Within transition-state theory on HSE06-D3(BJ)//r²SCAN+rVV10, butanoic acid adsorbed on amorphous SiO2 surface with an OH density of 4.1 nm⁻² (1.45 nm² supercell) (remark: not checked against measurements; one patch of a glass that a learned potential made; the slab has a lower form) is found to have an Ea(molecular desorption, 250 °C) in the Arrhenius rate law of 1.26 eV, a base-10 logarithm of the rate constant for desorption of the intact molecule in s⁻¹ at 150 °C of 3.5, a base-10 logarithm of the rate constant for desorption of the intact molecule in s⁻¹ at 250 °C of 6.4, a base-10 logarithm of the rate constant for desorption of the intact molecule in s⁻¹ at 350 °C of 8.4 and a base-10 logarithm of the rate constant for desorption of the intact molecule in s⁻¹ at 450 °C of 9.8.
Within r²SCAN, an In atom (bonded to 6 O; 2.62 Å from the defect) at interstitial H (charge +1; as a hydroxyl; nearest metals In at 2.4 Å, In at 2.6 Å, Ga at 2.9 Å, In at 3.0 Å and Ga at 3.1 Å) in a-InGaZnO4 (remark: such values missed their lab check, which had only other elements; a learned potential made the glass) is found to have a C_Q(¹¹⁵In) of -207 MHz and an asymmetry ηQ of the quadrupole coupling tensor of 0.89.